First-principles data

According to scalar-relativistic PBE0, a pair of neutral Nb and Bi atoms in vacuum (lowest-energy state found, classical scattering from the repulsive branch, as a function of c.m. collision energy) (remark: not checked against measurements) has a momentum transfer cross-section σmt at a collision energy of 100 eV of 5.89 Å², a momentum transfer cross-section σmt at a collision energy of 300 eV of 3.72 Å², a momentum transfer cross-section σmt at a collision energy of 1000 eV of 2.11 Å² and a momentum transfer cross-section σmt at a collision energy of 3000 eV of 1.17 Å². According to DFT (r2SCAN), an O atom (of a hydroxyl; neighbours Zn at 1.96 Å (which has 4 O), Zn at 1.99 Å (5 O), In at 2.21 Å (4 O); H at 0.979 Å; 0.98 Å from the defect) at interstitial H (charge -1; as a hydroxyl; nearest metals Zn at 2.4 Å, Zn at 2.6 Å, Zn at 2.6 Å, Ga at 2.7 Å and In at 2.7 Å) in amorphous In-Ga-Zn oxide (In:Ga:Zn = 1:1:4) (remark: not checked against measurements; a learned potential made the glass; the structure isn't a minimum in HSE06; it may ionize in a larger cell; metals trap two of the electrons, and in HSE06 such forms are almost never as stable as charge +1; without the cell's charged background, about 0.2 eV higher per unit of positive charge; with the core hole its sign may differ) has an initial-state O 1s core-level shift (CLS) from the mean O binding energy in the defect-free film of 0.18 eV and a change in the atom's initial-state O 1s binding energy on introducing the defect of 0.39 eV. At the CCSD(T)//ωB97X-D3(BJ) level, the reaction CHFCl(g) + e⁻ → CHCl(g) + F⁻(g) (remark: not checked against measurements; a ground state's spin is unsure; spin-contaminated) shows a thermochemical threshold at 0 K of 1.44 eV. At the hybrid DFT (HSE06) level, an O vacancy near the interface of ZrO2/SiO2 on Si(001) (2.2 Å into the amorphous SiO2 from interface 1, the upper (001) face of Si against SiO2, at a site bonded to 2 Si) (remark: one site in one model; one charge is only metastable; not converged with the cell's size; this method missed its lab check; includes rebonding) shows a vertical transition level relative to the Si valence band maximum, q = +2 → +1 of 1.37 eV, a reorganization energy in the final charge state, q = +2 → +1 of 2.20 eV and a configuration coordinate displacement ΔQ for the +2/+1 transition of 16.4 amu^½ Å. At the PBE0-D3(BJ) level, gaseous [AlCl2(SH)]2 shows an Al-Cl bond length (central atom to ligand) of 2.095 Å, an Al-S bond length (central atom to ligand) of 2.341 Å, a q(Al) of the central atom, IAO of 0.85 e, a net atomic charge of the central aluminum atom by Bader partitioning of 2.39 e and a r(M···M) between the two central atoms of 3.107 Å. According to RPBE//rev-vdW-DF2, the decomposition of adsorbed SiClN(C(CH₃)(NCH₃))(CH₃) to adsorbed SiN(C(CH₃)(NCH₃))(CH₃) and adsorbed Cl over the Co/Si-terminated (100) surface of CoSi (remark: the top lies below the separated reactants or products) has an activation energy from the adsorbed reactant of 0.11 eV. At the optB88-vdW//rev-vdW-DF2 level, the ligand-dissociation step Mo((CH₃)₃CN)* ⟶ Mo* + (CH₃)₃CN* at the Mo(111) surface (remark: this method puts whole depositions too far uphill) shows a reaction energy for separately adsorbed reactants and products of 0.28 eV. According to RPBE ΔSCF on r²SCAN+rVV10 geometries, an F atom (bonded to Cl; F-Cl 1.61 Å) of gaseous chlorine trifluoride (ClF3) (free gas-phase molecule) has a binding energy Eb of the fluorine 1s level with respect to the vacuum level on a scale anchored to one measured peak of 694.48 eV and an EB(F 1s) − EB(F 1s, F bonded to H in HF gas) of 0.17 eV. According to HISS, Zn on Al's site in wurtzite AlN [P63mc] (net spin 1 μB at charge 0 and 0 μB at charge -1) has a configuration coordinate displacement ΔQ for the 0/-1 transition of 2.06 amu^½ Å and a max. atomic displacement, 0/-1 of 0.23 Å. According to harmonic transition-state theory on optB88-vdW//rev-vdW-DF2, the reaction COH* → OH* + C* on Mo/Si-terminated tetragonal MoSi2(110) (remark: the same calculation in rev-vdW-DF2 missed its lab check on barriers) has a log10(kf/s⁻¹) at 200 °C of 4.5, a log10(kf/s⁻¹) at 300 °C of 5.9, a log10(kf/s⁻¹) at 400 °C of 6.9 and a log10 of the reverse rate constant in s⁻¹ at 300 °C, per site at unit coverages of -0.9. According to ωB97M(2) with measured sublimation enthalpies and rev-vdW-DF2's formation energy of the solid, the reaction Ni(Me-amd)2(g) + 2 SiH4(g) → NiSi2(s) + 2 CH3NC(CH3)NCH2(g) + 5 H2(g) (Me-amd: N,N'-dimethylacetamidinate) (remark: the same calculation in ωB97M-V missed its lab check) has a ΔH_298K for the reaction of 0.88 eV. At the optB88-vdW//rev-vdW-DF2 level, a cyclo[CH(CH₂CH₃)CH₂CH₂CH₂CH₂] adsorbate on CsCl-type RuSi(110), Ru/Si-terminated (remark: the same calculation in rev-vdW-DF2 missed its lab check on binding energies) shows a harmonic-oscillator adsorption free energy at 10 Pa, 200 °C of 0.42 eV, a harmonic-oscillator adsorption free energy at 10 Pa, 300 °C of 0.69 eV and a harmonic-oscillator adsorption free energy at 10 Pa, 400 °C of 0.96 eV. At the PBE0-D3(BJ)/SMD//B3LYP-D4 level, the breaking of the B–F bond of [B(OH)F₂-F]⁻(aq) by a water molecule with the aid of HF (3 extra explicit H2O, [etchant] = 1 M, dissociative mechanism) (remark: this method missed its lab check; no saddle was found, so a constrained structure stands in for it) shows a free energy of the second transition state (formation of the B–O bond) relative to the isolated reactants at 25 °C of 81.5 kJ/mol. According to hybrid DFT (HSE06), interstitial Be (Beᵢ) in monoclinic zirconium dioxide (in the most stable geometry along its diffusion pathway) (remark: not checked against measurements) has a lowest principal elastic dipole moment at charge +2 and EF = Ev (positive sign: defect expands the lattice) of -3.2 eV, an elastic dipole tensor, middle principal component, q = +2, EF at VBM, positive if the defect expands the lattice of 5.4 eV and a P1 in the +2 charge state for EF = Ev (elastic dipole principal values ordered P1 ≥ P2 ≥ P3, positive for dilatation of the crystal) of 13.2 eV. At the DFT (r2SCAN) level, a Ga atom (bonded to 4 O; 3.49 Å from the defect) at an O vacancy (charge +2; the missing O was bonded to 3 In and 1 Ga; nearest metals In at 2.4 Å, In at 2.4 Å, In at 2.7 Å, Ga at 3.0 Å and Ga at 3.5 Å) in amorphous ternary oxide containing indium and gallium in a mole ratio of 3 to 1 (remark: not checked against measurements; a learned potential made the glass; includes a lasting rearrangement of the glass; without the cell's charged background, about 0.2 eV higher per unit of positive charge; with the core hole its sign may differ) shows an initial-state Ga 1s core-level shift (CLS) from the mean Ga binding energy in the defect-free film of -0.21 eV and a change in the atom's initial-state Ga 1s binding energy on introducing the defect of 0.04 eV. At the DFT (LDA) level, Ce-doped polar orthorhombic (Pca2_1) HfO₂ with Ce on 12.5% of cation sites, the dopants filling adjacent cation planes normal to the polar phase's c axis in turn (fully relaxed Hf₂₈Ce₄O₆₄ supercell) shows a mean static relative permittivity at constant strain of 24.1, a static k value along the long a-axis at fixed strain of 21.5, an ε22(0), electronic plus ionic, at fixed strain of 25.5 and a clamped static relative permittivity along the polar axis c of 25.4. According to DFT (r2SCAN), an H atom (neighbours Zn at 1.70 Å (which has 3 O), In at 2.02 Å (4 O), In at 2.32 Å (5 O); nearest O at 2.72 and 2.92 Å) at an O vacancy holding one H (charge 0; as H on metal; the missing O was bonded to 2 In and 1 Zn; nearest metals Zn at 1.8 Å, In at 2.1 Å, In at 2.3 Å, In at 3.4 Å and Zn at 3.4 Å) in amorphous In-Ga-Zn oxide (In:Ga:Zn = 2:1:3) (remark: not checked against measurements; a learned potential made the glass; it may ionize in a larger cell; this form is never the stable one in HSE06) has a ¹H a_iso of 96 MHz, a ¹H hyperfine coupling tensor principal component (smallest in magnitude) of 93.0 MHz, a principal value of A(¹H) with the second-largest magnitude of 93.0 MHz and a ¹H hyperfine coupling tensor principal component (largest in magnitude) of 103 MHz. At the DFT (r2SCAN) level, the Σ9 (5 5 11)/(1 1 13)[1-10] asymmetric tilt grain boundary in diamond-cubic Si (remark: not checked against measurements) shows a bulk cleavage energy on the grain boundary planes of 3.57 J m⁻². At the TASK on r²SCAN geometries level, InAs:Zn (F-43m, N_Zn = 5.6×10²⁰ cm⁻³, 3.12% of In sites) (ordered neutral dopants, r2SCAN+rVV10 lattice parameters of the pristine host, spin-orbit coupling neglected) (remark: the same calculation in HSE06 missed its lab check) shows a calculated energy gap change due to doping, between the band edges of host character of 0.003 eV. According to hybrid DFT (HSE06), interstitial Pt (Ptᵢ) in alpha-quartz silica [No. 154] (remark: a lower state may be missing; this method missed its lab check) has a highest thermodynamically stable charge state of 2 e and a lowest stable charge state of -2 e. According to harmonic transition-state theory on RPBE//rev-vdW-DF2, dissociation of adsorbed cyclo[CH(O)CHCHCHCH] into cyclo[CCH(O)CHCHCH]* and H* on Ru(101̄5) has a log10(kf/s⁻¹) at 200 °C of 2.9, a log10(kf/s⁻¹) at 300 °C of 4.6, a log10(kf/s⁻¹) at 400 °C of 5.9 and a log10 of the reverse rate constant in s⁻¹ at 300 °C, per site at unit coverages of 7.1. At the ωB97M-V//PBE0-D3(BJ) level, the gas-phase reaction TaMeF4 → TaF4 + Me shows a bond-breaking enthalpy at 298 K of 289.6 kJ/mol, a G(products) − G(reactants) at 298 K and 1 bar of 244 kJ/mol, a G(products) − G(reactants) at 500 K and 1 bar of 212 kJ/mol and a G(products) − G(reactants) at 700 K and 1 bar of 179 kJ/mol. At the r²SCAN+rVV10 level, a supported W_3 cluster on surface-fluorinated α-Al₂O₃(0001) carrying 15.3 bridge-bonded F atoms/nm² (putative global minimum, unreacted with the surface) (remark: this method missed its lab check; the flat form isn't level) shows a cluster binding energy per atom vs. separated adatoms on the surface (positive = bound) of 2.70 eV, an E_detach (one atom to an isolated adatom) of 4.35 eV, an energy per atom above the bulk-metal reference of 5.48 eV and a per-atom atomization energy of the supported cluster, to free atoms and the bare surface of 2.87 eV. At the DFT (r2SCAN) level, a Ga atom (bonded to 4 O; 3.31 Å from the defect) at an O vacancy (charge 0; the missing O was bonded to 2 In and 1 Ga; nearest metals In at 1.8 Å, In at 2.3 Å, Ga at 2.6 Å, Ga at 3.0 Å and Ga at 3.3 Å) in a-InGaZnO (In:Ga:Zn = 3:2:1) (remark: not checked against measurements; a learned potential made the glass; it may ionize in a larger cell; with the core hole its sign may differ) shows an initial-state Ga 1s core-level shift (CLS) from the mean Ga binding energy in the defect-free film of 0.29 eV and a change in the atom's initial-state Ga 1s binding energy on introducing the defect of 0.02 eV. According to HSE06 on r²SCAN geometries, a Zn atom (bonded to 5 O; to 4 O without the defect; 2.72 Å from the defect) at interstitial H (charge +1; as a hydroxyl; nearest metals Ga at 2.5 Å, Zn at 2.7 Å, In at 2.9 Å, Ga at 3.0 Å and In at 3.0 Å) in amorphous InGaZnO4 of low density (5.24 g/cm³) (remark: such values missed their lab check; a learned potential made the glass; the sign means little, as η is near 1) has a C_Q (e²qQ/h) of ⁶⁷Zn of -41.1 MHz. At the r²SCAN+rVV10 level, the reaction Al* + 3 F* + Al(CH3)3(g) → Al vacancy + AlF2(CH3)(g) + AlF(CH3)2(g) at a top Al atom (originally bonded to 5 F) on α-AlF₃(011̄2) (CN = 5 site) (surface area of 1.92 nm² per cell) (remark: this method missed its lab check on which materials etch) shows a ΔE_rxn per atom removed (overall reaction) of 5.29 eV. At the r²SCAN+rVV10 level, SiMe3(NMe2) adsorbed on chlorinated rutile TiO2(110), with 2.6 terminal Cl and 2.6 bridging Cl per nm² (molecular adsorption, coverage 0.87 nm⁻²) (remark: the gap nearly closes, so it's sensitive to the cell and method) shows a shortest bond from adsorbate C to surface Ti of 2.90 Å and a largest change in d(Si–C) from the free to the adsorbed molecule of 0.023 Å. At the r²SCAN-D4//ωB97X-D3(BJ) level, the gas-phase dissociation InH(NMe3) → InH + NMe3 (remark: not checked against measurements) shows a bond dissociation energy at 0 K of 0.57 eV. At the DFT (r2SCAN) level, an In atom (bonded to 5 O; to 6 O without the defect; 2.40 Å from the defect) at an O vacancy holding one H (charge -1; as H on metal; the missing O was bonded to 3 In and 1 Ga; nearest metals Ga at 2.3 Å, In at 2.3 Å, In at 2.4 Å, In at 2.5 Å and Zn at 3.1 Å) in a-InGaZnO (In:Ga:Zn = 1:2:1) (remark: not checked against measurements; a learned potential made the glass; it may ionize in a larger cell; metals trap two of the electrons, and in HSE06 such forms are almost never as stable as charge +1; includes a lasting rearrangement of the glass; without the cell's charged background, about 0.2 eV higher per unit of positive charge; with the core hole its sign may differ) shows an initial-state In 1s core-level shift (CLS) from the mean In binding energy in the defect-free film of 0.28 eV and a change in the atom's initial-state In 1s binding energy on introducing the defect of 0.03 eV. At the DFT (r2SCAN) level, interstitial Mg (Mgᵢ) in carbon [No. 227] (remark: this charge state isn't settled) shows a Q_Bader(Mg), q = -1 of 1.65 e and a Q_Bader(Mg), q = -2 of 1.64 e. According to LAK, an O vacancy in a stack of orthorhombic Hf0.5Zr0.5O2 between W(001) electrodes with 6.0 more O per nm² (in o-Hf₀.₅Zr₀.₅O₂, 8.9 Å from the electrode surface plane at interface 2, 2 Hf + 1 Zr site coordination, areal density 7.5×10¹³ cm⁻²) (remark: one site in one model; the charge is unsure) has a charge state q(EF = EF,electrode) of 2 e. According to r²SCAN-D4//ωB97X-D3(BJ), the gas-phase dissociative electron attachment e⁻ + 1-C4H8 → allyl + CH3⁻ (parent molecule: 1-butene, allyl: allyl radical) (remark: not checked against measurements) has a thermochemical threshold at 0 K of 2.86 eV.